First-principles data

When Sb$_3$Se$_2$S (P1) is calculated with OFR2 (remark: doubtful: it includes the strain energy of another functional's geometry), the mixing enthalpy with respect to Imm2 SbSe and Imm2 SbS is 2.821 meV atom⁻¹.